[optB88-vdW//rev-vdW-DF2] reaction Al(CH3CH(CH3)O)(N(CH3)2)* → Al(N(CH3)2)* + CH3CH(CH3)O* on Al-terminated Al3Ti(110) (remark: this method puts whole depositions too far uphill): ΔE of reaction with adsorbates at infinite separation = 0.69 eV
[optB88-vdW//r²SCAN+rVV10] bare W(110) surface, reaction [C2H3O2]* + AlMe2(OiPr) → Me* + [C2H3O2]AlMe(OiPr)* (AlMe2(OiPr) = isopropoxodimethylaluminium) at a full inhibitor layer of acetic acid (bound by AcOH → C2H3O2* + ½ H2; 7.4 per nm²), less one molecule per cell,, supercell area of 1.48 nm² (remark: not checked against measurements): ΔE‡ relative to the separated reactants = 1.75 eV, activation energy Ea referenced to the adsorbed state = 2.32 eV, E(adsorbed products) − E(separated reactants) = 1.06 eV
[HSE06 on r²SCAN geometries] a-InGaZnO₄ model prepared by cooling at 270 K/ps, O atom (bonded to 2 In and 1 Ga; 2.50 Å from the defect) at an O vacancy holding two H (charge +2; as one H on metal and a hydroxyl; the missing O was bonded to 2 In and 2 Ga; nearest metals Ga at 1.8 Å, In at 2.0 Å, Ga at 2.4 Å, In at 2.6 Å and In at 3.7 Å) (remark: such values missed their lab check; a learned potential made the glass): ¹⁷O quadrupole coupling constant (C_Q) = 5.99 MHz
[rev-vdW-DF2] anatase-type TiO₂ with a clean exposed (101) plane, ordered monolayer of the thiol C11H24S (R-SH → RS* + H*, R = undecyl, H* on a surface anion), 2.58 molecules/nm², 1 per cell (remark: this kind of calculation missed its lab check; protons moved, so the layer isn't quite the equation's product): monolayer height, measured from the uncoated surface's highest atom to the molecules' highest atom with H omitted = 8.2 Å
[r²SCAN ΔSCF on r²SCAN+rVV10 geometries] hydroxylated α-Al₂O₃(0001) termination with 15.3 μ-OH/nm², surface O atom (bonded to H and Al, and to Sn of the adsorbate; donating 2 H bonds to O; 0.3 Å above the adsorbate-free surface's top heavy atom) beside intact adsorbed SnCl4, 0.73 nm⁻² coverage (remark: its lab check passed, but had no case like this; a bond of the surface opens): BE(O 1s) relative to E_vac of the surface prior to adsorption (single-line experimental calibration) = 536.61 eV, XPS chemical shift of O 1s from the substrate component = 2.37 eV, initial-state component of the O 1s binding energy shift with respect to the substrate line = 2.43 eV, screening component of the substrate-referenced oxygen 1s binding-energy shift = -0.06 eV
[r²SCAN] N_O in amorphous In-Ga-Zn-O (In:Ga:Zn = 4:2:3), Fermi level at the conduction band edge, reference states ½N₂ and ½O₂, oxygen site with original nearest neighbors Zn (1.94 Å) and In (2.12, 2.24, 2.28 Å) (remark: a learned potential made the glass; not checked against measurements, and a related check on crystals missed; a single hole may be bound too weakly; one site in one model): formation energy of the defect in the 0 charge state = 4.76 eV
[r²SCAN] amorphous Ga-Zn-O with Ga:Zn = 1:2, Zn atom (bonded to 4 O; 3.68 Å from the defect) at an O vacancy holding two H (charge 0; as two H on metals; the missing O was bonded to 1 Ga and 3 Zn; nearest metals Zn at 1.6 Å, Ga at 1.9 Å, Zn at 1.9 Å, Zn at 3.0 Å and Zn at 3.2 Å) (remark: such values missed their lab check; a learned potential made the glass): ⁶⁷Zn quadrupole coupling constant (C_Q) = 10.1 MHz, quadrupolar asymmetry parameter ηQ = 0.32
[LAK on r²SCAN geometries] amorphous indium gallium zinc oxide with an atomic ratio of In:Ga:Zn = 4:1:1, In atom (bonded to 6 O; 3.94 Å from the defect) at an O vacancy (charge 0; the missing O was bonded to 3 In and 1 Zn; nearest metals Zn at 1.9 Å, In at 2.0 Å, In at 2.1 Å, In at 2.3 Å and In at 3.7 Å) (remark: such values missed their lab check, which had only other elements; a learned potential made the glass; it may ionize in a larger cell): ¹¹⁵In nuclear quadrupole coupling constant (C_Q) = -292 MHz